Computed values

HSE12s gives a (110)-oriented GaAsO4 surface in C2221 (thickness t = 5.0 Å) a computed lowest direct band-gap energy E_dir of 5.886 eV.
r²SCAN gives the Co(Se)^0 defect in CoPSe in P213 (48-atom supercell) (remark: doubtful) a computed widest DOS gap near the Fermi level EF of 0.443 eV.
r²SCAN gives the V(Ni)^0 defect (next to 4 Co, 4 Ni and 4 Pt) in Fe-Co-Pt-Ni compound FeCo2PtNi4 in P4mm (32-atom supercell) an electronic DOS in a window of about ±0.4 eV centered on the Fermi energy of 0.807 states/eV per atom, a spin polarisation in the vicinity of the Fermi level of -63.95 %, a M_tot per cell of 39.66 μB and a maximum spin magnetic moment on a single atom of 3.090 μB.
PBEsol predicts that the Ir-Ni-Cu compound IrNiCu5 in Cm has a ΔHf of 0.1 eV/atom.
SevenNet-0 (machine-learned potential) gives the cobalt silicide Co3Si in I4/mcm (remark: doubtful) a V/N of 11 Å^3/atom.
PBEsol gives the Zr-Ag-Pd-Sn compound Zr4Ag3Pd5Sn4 in P-43m (remark: doubtful: the cell and its end members may not have kept one structure) an excess enthalpy over a mechanical mixture of Fm-3m ZrPd2Sn and Fm-3m ZrAg2Sn of -28.04 meV atom⁻¹.
PBEsol predicts that the Sc(Ca) defect (next to 4 Ag and 4 Zn) in Ca-Ag-Zn compound Ca3Ag2Zn in P4/mmm (1-in-12 replacement) has an electronic DOS in a window of about ±0.4 eV centered on the Fermi energy of 0.673 states/eV per atom.
SCAN+rVV10 predicts that Ag4ZnCdGe2Se6Te2 in Pm has an electronic DOS in a window of about ±0.4 eV centered on the Fermi energy of 0.270 states/eV per atom.